First-principles data

tetragonal MgCd4Se5 (I-4), V(Mg) / r2SCAN+rVV10 with HSE06 band edges (remark: further charges may be stable) / emission linewidth at 300 K for electron capture by the -1 charge state: 0.37 eV